Calculated properties

Task: estimate the DFT (LDA) result for In2GaAlO6 [P-6m2] (-3% uniaxial strain along [11-20]).
Answer: average lateral strain 1.004 %

Q: What does DFT-PBEsol give for TiMo3Al2C2 [P3m1] (+2% uniaxial strain along [0001])?
A: The average lateral strain is -0.539 %.

Task: estimate the DFT-PBEsol result for rhombohedral Zn2Mg3O5 [R-3m] (ε_[0001] = +3%, uniaxial).
Answer: average lateral strain -0.600 %

Task: estimate the DFT-PBE result for HCdOCl [P63mc] (-1.2% uniaxial strain along [11-20]).
Answer: average lateral strain 0.455 %

Q: What does DFT-PBE give for tetragonal Sn2PbBaO6 [P4/mmm] (ε_[110] = -2%, uniaxial)?
A: The average lateral strain is 0.517 %.

Q: What does DFT-PBEsol give for ZrO2 [P42/nmc] (-2.4% uniaxial strain along [001])?
A: The average lateral strain is 0.283 %.

Q: What does DFT-PBEsol give for trigonal CuAl2 [P-3m1] (ε_[1-100] = +0.5%, uniaxial)?
A: The average lateral strain is -0.135 %.

Task: estimate the DFT-PBEsol result for trigonal V2CrTa2N5 [P3m1] (ε_[0001] = +1%, uniaxial).
Answer: average lateral strain -0.183 %

Q: What does DFT-PBE give for rhombohedral Sn5S2Se3 [R-3m] (ε_[100] = -3%, uniaxial)?
A: The average lateral strain is 0.954 %.

Task: estimate the DFT-PBEsol result for hexagonal Sn2V [P6422] (ε_[0001] = +2.4%, uniaxial).
Answer: average lateral strain -0.515 %

Task: estimate the DFT-PBE result for rhombohedral Zn4SeTe3 [R3m] (ε_[0001] = -1.5%, uniaxial).
Answer: average lateral strain 0.352 %

Q: What does DFT-PBEsol give for CoNiTi2O6 [R3] (+0.5% uniaxial strain along [0001])?
A: The average lateral strain is -0.131 %.